First-principles data

When a neutral O vacancy (3-fold site) in LiAlSi2O6 (C222) (40-atom cell) is calculated with HSE06, the average outward relaxation of the first-neighbor shell around the defect is -0.073 Å and the greatest distance moved by any host atom is 0.283 Å. We ran r2SCAN on a neutral Fr vacancy in Fr2LiInCl6 (Fm-3m) (30-atom cell) and found that its average outward relaxation of the first-neighbor shell around the defect is 0.009 Å and its greatest distance moved by any host atom is 0.182 Å. When a neutral Se$_\text{Pd}$ center in K$_2$PdSe$_2$ (Immm) (35 atoms/cell) is calculated with HSE06, the average outward relaxation of the first-neighbor shell around the defect is 0.174 Å and the greatest distance moved by any host atom is 0.176 Å. We ran r2SCAN on a neutral V$_\text{Ir}$ center in CaLaIr (Pnma) (24 atoms/cell) and found that its average outward relaxation of the first-neighbor shell around the defect is 0.094 Å and its greatest distance moved by any host atom is 0.237 Å. When a neutral V$_\text{As}$ center in ordered GaP$_{0.5}$As$_{0.5}$ (P$\bar{4}$m2) (32 atoms/cell) is calculated with r2SCAN, the average outward relaxation of the first-neighbor shell around the defect is -0.166 Å and the greatest distance moved by any host atom is 0.221 Å. We ran r2SCAN on a neutral As$_\text{Ga}$ center (site 1 of 5) in Ga$_5$AlAs$_2$Sb$_4$ (Pmm2) (24 atoms/cell) and found that its average outward relaxation of the first-neighbor shell around the defect is 0.121 Å and its greatest distance moved by any host atom is 0.142 Å. When a neutral V$_\text{As}$ center in CoPd$_5$As (P4/mmm) (28 atoms/cell) is calculated with PBEsol, the average outward relaxation of the first-neighbor shell around the defect is -0.078 Å and the greatest distance moved by any host atom is 0.114 Å. We ran r2SCAN on a neutral V$_\text{Al}$ center (site 2 of 3) in ordered Ga$_{0.25}$Al$_{0.75}$P$_{0.25}$Sb$_{0.75}$ (R3m) (32 atoms/cell) and found that its average outward relaxation of the first-neighbor shell around the defect is -0.150 Å and its greatest distance moved by any host atom is 0.269 Å. When a neutral V$_\text{C}$ center (site 1 of 2) in Ti$_4$C$_3$O (Cmmm) (32 atoms/cell) is calculated with r2SCAN, the average outward relaxation of the first-neighbor shell around the defect is 0.109 Å and the greatest distance moved by any host atom is 0.123 Å. We ran PBEsol on a neutral V$_\text{Sb}$ center in USbTe (P4/nmm) (24 atoms/cell) and found that its average outward relaxation of the first-neighbor shell around the defect is -0.060 Å and its greatest distance moved by any host atom is 0.158 Å. We ran r2SCAN on a neutral Ga vacancy in famatinite-type In3GaAs4 (I-42m) (32-atom cell) and found that its average outward relaxation of the first-neighbor shell around the defect is -0.214 Å and its greatest distance moved by any host atom is 0.217 Å. When a neutral V$_\text{N}$ center (site 1 of 4) in ordered Y$_3$Sc$_{0.5}$Al$_{0.5}$N$_4$ (R$\bar{3}$m) (48 atoms/cell) is calculated with r2SCAN, the average outward relaxation of the first-neighbor shell around the defect is 0.115 Å and the greatest distance moved by any host atom is 0.151 Å.